Calculated properties

* CsCrI3 (C2/c): r2SCAN+rVV10 magnetic moment per atom 0.00 μ_B/atom
* HfAg2K2S4 (C222): r2SCAN+rVV10 enthalpy of formation -1.16 eV atom⁻¹
* BeBO2F (P21): DFT (PBE) enthalpy of formation -2.70 eV atom⁻¹
* Lu2TlSCl5 (P-1): DFT (PBE) theoretical density 4.72 g/cm^3, energy above the lowest-energy combination of other phases 9 meV per atom, cohesive energy 4.25 eV atom⁻¹